Computed values

| compound | system | theory | remark | result |
|---|---|---|---|---|
| gaseous In2I6 | from the crystal with space group P21/c, 2 formula units per primitive cell, hypothetical packing copied from the Ga analogue | rev-vdW-DF2 | - | dipole moment magnitude 0.55 D; lowest vibrational frequency in the harmonic approximation 7 cm-1; average In–I bond length 2.781 Å |
| gaseous ClF4 | name: chlorine tetrafluoride | ωB97M-V without VV10//ωB97X-D3(BJ) | - | permanent electric dipole moment 0.71 D |
| gaseous GeCl2(OH2) | name: aquadichlorogermanium | ωB97M-V without VV10//ωB97X-D3(BJ) | - | permanent electric dipole moment 2.60 D |
| gaseous TaF5 | - | PBE0-D3(BJ) | - | permanent electric dipole moment 0.01 D; HOMO energy, E_HOMO -12.26 eV; computed ε_LUMO − ε_HOMO 9.85 eV; ZPE 29.5 kJ/mol; S°_298 350 J/(mol K); strongest infrared absorption peak, harmonic wavenumber 715 cm-1 |
| gaseous GeH2I | name: iodogermyl radical | ωB97M-V without VV10//ωB97X-D3(BJ) | - | permanent electric dipole moment 1.39 D |
| gaseous SnHCl2 | name: dichlorohydridotin | ωB97M-V without VV10//ωB97X-D3(BJ) | - | permanent electric dipole moment 2.60 D |
| gaseous Rh(EtCp)(CO) | - | ωB97X-D3(BJ) | - | magnitude of the dipole moment 2.00 D |
| gaseous Sb(SiMe3)2 | name: bis(trimethylsilyl)antimony | ωB97M-V without VV10//ωB97X-D3(BJ) | - | permanent electric dipole moment 1.47 D |
| gaseous W(cyclo[NSiH2NHSiH2])F5 | - | ωB97X-D3(BJ) | - | magnitude of the dipole moment 6.26 D |
| gaseous PbF | - | PBE0-D3(BJ) | spin-orbit coupling is treated only roughly | permanent electric dipole moment 3.49 D; HOMO energy, E_HOMO -4.76 eV; computed ε_LUMO − ε_HOMO 1.79 eV; ZPE 3.1 kJ/mol; S°_298 250 J/(mol K); strongest infrared absorption peak, harmonic wavenumber 519 cm-1 |
| gaseous BaO | name: barium monoxide | ωB97M-V without VV10//ωB97X-D3(BJ) | - | permanent electric dipole moment 8.24 D |
| isolated system of one neutral helium atom and one neutral niobium atom | lowest-energy state found, μ > 0 for Nb(δ+) polarity | scalar-relativistic r²SCAN | - | μ at 1.3 Å separation 0.47 D; μ at 1.4 Å separation 0.25 D; μ at 1.5 Å separation 0.04 D; μ at 1.6 Å separation -0.15 D; μ at 1.8 Å separation -0.45 D; μ at 2 Å separation -0.63 D |
| gaseous W(OH) | name: hydroxotungsten | ωB97M-V without VV10//ωB97X-D3(BJ) | a ground state's spin is unsure | permanent electric dipole moment 1.02 D |
| gaseous SnCl3(OiPr) | - | PBE0-D3(BJ) | - | permanent electric dipole moment 2.24 D; HOMO energy, E_HOMO -8.56 eV; computed ε_LUMO − ε_HOMO 5.91 eV; ZPE 266.9 kJ/mol; S°_298 467 J/(mol K); strongest infrared absorption peak, harmonic wavenumber 1142 cm-1 |
| gaseous Co(CH3C(O)CHC(CH2)O)(acac) | acac: acetylacetonate | ωB97X-D3(BJ) | - | magnitude of the dipole moment 0.53 D |
| gaseous Fe(tfac)2 | tfac: trifluoroacetylacetonato | PBE0-D3(BJ) | - | permanent electric dipole moment 4.12 D; HOMO energy, E_HOMO -6.36 eV; computed ε_LUMO − ε_HOMO 4.17 eV; ZPE 473.1 kJ/mol; S°_298 661 J/(mol K); strongest infrared absorption peak, harmonic wavenumber 1654 cm-1 |